a shorted FeCAP made of (001)-oriented Pca21 Hf0.5Zr0.5O2 and (111)-oriented, titanium-terminated TiN electrodes (8 cation planes thick, ordered alloy, rock-salt TiN strained to fit the film, abrupt single-domain model, polarization counted from cubic fluorite, with 1/2 O removed and 1/2 F added for each outermost cation at its top interface, polarized away from the top interface) was studied in RPBE on r2SCAN+rVV10 geometries (remark: the same calculation in HSE06 missed its lab check; the film became distorted at an interface), where its φBn at the interface where P points from the electrode into the film equals 0.82 eV, its conduction-band offset from the electrode Fermi level (P toward the interface) equals 0.34 eV, its hole barrier height for polarization directed away from the interface equals 3.31 eV and its hole Schottky barrier height with polarization pointing toward the interface equals 3.78 eV.